Formula; System; Method; Remark; Co-adsorption energy of both molecules before reaction (negative if bound) [eV]
a-SiO2 with F at an areal density of 4.1 × 10¹⁴ cm⁻²; etch step (*O)2SiF2 + HF(g) + HF(g) → (*O)SiF3 + *OH + HF(g) (HF breaking the Si-O back bond, with a second HF as the proton's relay), Si center, neighbors before reaction F (1.56 Å), F (1.58 Å), O (1.60 Å) and O (1.61 Å), scission of the 1.61 Å bond, 1.45 nm² cell; RPBE//r²SCAN+rVV10; "not checked against measurements; a lower adsorbed state, with the proton already passed, may exist; one patch of a glass that a learned potential made; one site of one small amorphous model; the surface is metastable, as it has a lower form"; 0.11